First-principles data

Compound, Space group, Case, Method, Result
iridium pernitride, P2_1/c, uniaxial strain ∥ [100]: -1.5%, B3LYP+SOC, volume per atom 9.3 Å³/atom
stannite Cu2HgSiTe4, I-42m, -, r2SCAN, lowest optical phonon frequency at Γ (imaginary shown as negative) 36.22 cm-1